Crystal & Symmetry & System & Method & Remark & Theoretical band-gap energy [eV] & observed \\
\hline
CdMgSSe & P3m1 & - & hybrid DFT (HSE06) & - & 2.35 & - \\
ZrSn3Te8 & R-3m & - & DFT-PBEsol & - & 0.00 & - \\
4H-Ge & P63/mmc & +2.25% biaxial strain in the (0001) plane & PBE0 & doubtful: the step to a band edge, which was taken from another method's bands, may not hold here & 0.35 & - \\
PtCdH$_{6}$ & R-3 & at p = 3 GPa & DFT (LDA) & - & 0.89 & - \\
Ge$_{3}$C$_{5}$ & Cm & - & rev-vdW-DF2 & - & 0.17 & - \\
cubic rubidium germanium triiodide & - & at p = 2 GPa & HSE06@PBE & - & 0.77 & - \\
Ba$_{2}$PCl & R-3m & - & HSE06@PBE & - & 1.82 & - \\
Zn$_{2}$Sn$_{3}$O$_{5}$ & R-3m & - & DFT (r2SCAN) & - & 0.00 & - \\
Ti$_{2}$LaKO$_{6}$ & Amm2 & - & DFT-PBE & - & 2.10 & - \\
antimony sulphoiodide & Pnma & +3% shear, axes [010] and [100] & HSE06@PBE & - & 2.15 & unstrained SbSI (paraelectric, Pnma): optical gap = 1.95 eV (300 K, optical absorption edge) \\
AlY$_{2}$Si$_{2}$ & Immm & uniaxially strained by +4.5% along [010], zero transverse strain & DFT (r2SCAN) & - & 0.00 & - \\
ZrAl$_{2}$SrO$_{6}$ & P4/mmm & - & HSE06@PBE & - & 3.63 & - \\
Mo$_{2}$GaLiO$_{8}$ & P-1 & under biaxial strain of -3.6% in the (010) plane & hybrid DFT (HSE06) & - & 4.59 & - \\
SbBN$_{2}$ & Amm2 & - & r2SCAN+rVV10 & - & 1.25 & - \\
Pb3HgS4 & R-3m & - & HSEsol & - & 0.94 & - \\
YNaSeTe & R3m & cell parameters taken from NaBiSeTe & HSE06@PBE & - & 2.34 & - \\